O_Cl in free-standing monolayer β-ZrNCl by rev-vdW-DF2 -> favored charge state with the Fermi energy at the gap centre -1 e
substrate-free 1L 2H-MoSe2 containing an intralayer Se interstitial by rev-vdW-DF2 -> favored charge state with the Fermi energy at the gap centre 0.00 e
an adatom of Na on free-standing monolayer 1T-HfS2 by r2SCAN+rVV10 -> favored charge state with the Fermi energy at the gap centre 1 e
Si on Se's site in free-standing monolayer 1T-PtSe2 by dielectric-dependent range-separated hybrid r2SCAN -> favored charge state with the Fermi energy at the gap centre 0.00 e, stable charge state, max. 1 e, most negative stable charge state -1 e
Pd_W in free-standing monolayer 2H-WSe2 by dielectric-dependent range-separated hybrid r2SCAN (remark: a charge is only barely stable) -> favored charge state with the Fermi energy at the gap centre 0.00 e, stable charge state, max. 1 e, most negative stable charge state -2 e
substrate-free 1L 2H-MoTe2 containing an intralayer Mo interstitial by HSE06 -> favored charge state with the Fermi energy at the gap centre 0.00 e, stable charge state, max. 1 e, most negative stable charge state -1 e
an adatom of Ti on the Se face on free-standing monolayer MoSSe (Janus 2H) by r2SCAN+rVV10 -> favored charge state with the Fermi energy at the gap centre 1 e
Sc_W in free-standing monolayer 2H-WS2 by dielectric-dependent range-separated hybrid r2SCAN (remark: a further charge may be stable) -> favored charge state with the Fermi energy at the gap centre -1 e, stable charge state, max. 1 e, most negative stable charge state -2 e
Ta on Zr's site in free-standing monolayer 1T-ZrSe2 by HSE06 (remark: a charge is only barely stable) -> favored charge state with the Fermi energy at the gap centre 1 e, stable charge state, max. 1 e, most negative stable charge state -1 e
substrate-free 1L 2H-MoS2 containing an intralayer Ni interstitial by rev-vdW-DF2 (remark: a further charge may be stable) -> favored charge state with the Fermi energy at the gap centre 0.00 e
titanium vacancy in free-standing single-layer TiS3 by r2SCAN+rVV10 -> favored charge state with the Fermi energy at the gap centre 0.00 e
vacancy of S in free-standing monolayer WSSe (Janus 2H) by rev-vdW-DF2 -> favored charge state with the Fermi energy at the gap centre 0.00 e